Calculated properties

* Föppl-structure dilithium peroxide, iron-for-lithium substitution (site 1 of 2), site fraction 1/36: r2SCAN+rVV10 substitution energy 3.0 eV
* (1 0 0)-oriented orthorhombic GaZnSr surface [Imm2, #44], film thickness 9.2 Å: PET-MAD-S 1.6 (machine-learned potential) E$_{surf}$ 0.9 J m-2